Simulation summary

1. Zn_Si near the a-SiO2/a-InGaZnO4 interface, 2.1 Å into the amorphous SiO2 from interface 2, at a site bonded to 4 O: TASK (remark: one site in one model; one charge is only metastable; includes a wider rearrangement of the stack; involves a charge at which the stack's own anions bond to each other; not converged with the cell's size; the same calculation in HSE06 missed its lab check) thermodynamic charge-state transition energy (+1/0) measured from the valence band top of amorphous InGaZnO4 -1.34 eV